Ta₅Mo₃ in Im-3m was studied in r2SCAN, where its volumetric mass density equals 14.61 g/cm3, its formation energy with respect to competing phases equals 47 meV atom⁻¹, its E_coh per atom equals 7.21 eV atom⁻¹ and its DOS at EF equals 1.02 per eV per atom.